Simulation summary

At the DD-r²SCANH with spin-orbit coupling level, CaHfN2 [R-3m, No. 166] shows a bandgap difference (lowest direct − fundamental, DD-r2SCANH) of 0.79 eV.

According to DD-r²SCANH with spin-orbit coupling, ordered Rb0.5Li0.5Cl [Cmcm, No. 63] has a bandgap difference (lowest direct − fundamental, DD-r2SCANH) of 0.00 eV.

At the DD-r²SCANH with spin-orbit coupling level, LiCuIn2Te4 [I-4] shows a bandgap difference (lowest direct − fundamental, DD-r2SCANH) of 0.00 eV.

At the DD-r²SCANH with spin-orbit coupling level, BaHfN2 [P4/nmm, No. 129] shows a bandgap difference (lowest direct − fundamental, DD-r2SCANH) of 0.00 eV.

According to DD-r²SCANH with spin-orbit coupling, PbGeS2 [Pmc2_1, No. 26] has a bandgap difference (lowest direct − fundamental, DD-r2SCANH) of 0.44 eV.

According to DD-r²SCANH with spin-orbit coupling, o-CsCu5S3 has a bandgap difference (lowest direct − fundamental, DD-r2SCANH) of 0.03 eV.

According to DD-r²SCANH with spin-orbit coupling, NaGaSiO4 [P6_3, No. 173] has a bandgap difference (lowest direct − fundamental, DD-r2SCANH) of 0.00 eV.

At the DD-r²SCANH with spin-orbit coupling level, BaCdGeTe4 [Ama2] shows a bandgap difference (lowest direct − fundamental, DD-r2SCANH) of 0.18 eV.

At the DD-r²SCANH with spin-orbit coupling level, LaSbS3 [P21/c] shows a bandgap difference (lowest direct − fundamental, DD-r2SCANH) of 0.06 eV.

According to DD-r²SCANH with spin-orbit coupling, Cd2ZnTe3 [Cc, No. 9] has a bandgap difference (lowest direct − fundamental, DD-r2SCANH) of 0.00 eV.

At the DD-r²SCANH with spin-orbit coupling level, copper cadmium germanium sulfide (Cu2CdGeS4) [Pc, No. 7] shows a bandgap difference (lowest direct − fundamental, DD-r2SCANH) of 0.00 eV.

According to DD-r²SCANH with spin-orbit coupling, Cu2BeSiSe4 [I-42m, No. 121] has a bandgap difference (lowest direct − fundamental, DD-r2SCANH) of 0.04 eV.

According to DD-r²SCANH with spin-orbit coupling, Cd2Ge2As3P [C2] has a bandgap difference (lowest direct − fundamental, DD-r2SCANH) of 0.00 eV.

According to DD-r²SCANH with spin-orbit coupling, Y3Au3Sb4 [I-43d, No. 220] has a bandgap difference (lowest direct − fundamental, DD-r2SCANH) of 0.11 eV.

According to DD-r²SCANH with spin-orbit coupling, calcium orthogermanate (Ca2GeO4) [I4_1/acd, No. 142] has a bandgap difference (lowest direct − fundamental, DD-r2SCANH) of 0.22 eV.

According to DD-r²SCANH with spin-orbit coupling, Ca2Ge7O16 [P-4b2] has a bandgap difference (lowest direct − fundamental, DD-r2SCANH) of 0.02 eV.

At the DD-r²SCANH with spin-orbit coupling level, ordered CdSe0.25S0.75 [P-43m, No. 215] shows a bandgap difference (lowest direct − fundamental, DD-r2SCANH) of 0.00 eV.

At the DD-r²SCANH with spin-orbit coupling level, cesium hexafluoroscandate (Cs3ScF6) [P4/mnc, No. 128] shows a bandgap difference (lowest direct − fundamental, DD-r2SCANH) of 0.07 eV.

According to DD-r²SCANH with spin-orbit coupling, ordered In1.5Al0.5O3 [R-3, No. 148] has a bandgap difference (lowest direct − fundamental, DD-r2SCANH) of 0.15 eV.

According to DD-r²SCANH with spin-orbit coupling, molybdenum dinitride (MoN2) [Fd-3m, No. 227] has a bandgap difference (lowest direct − fundamental, DD-r2SCANH) of 0.00 eV.

At the DD-r²SCANH with spin-orbit coupling level, CuGaTeSe [Cc, No. 9] shows a bandgap difference (lowest direct − fundamental, DD-r2SCANH) of 0.00 eV.

According to DD-r²SCANH with spin-orbit coupling, Mg3HgTe4 [P-43m] has a bandgap difference (lowest direct − fundamental, DD-r2SCANH) of 0.00 eV.

At the DD-r²SCANH with spin-orbit coupling level, KTaWO6 [R3m, No. 160] shows a bandgap difference (lowest direct − fundamental, DD-r2SCANH) of 0.00 eV.

According to DD-r²SCANH with spin-orbit coupling, Ag2CdIn2S5 [I-42d, No. 122] has a bandgap difference (lowest direct − fundamental, DD-r2SCANH) of 0.00 eV.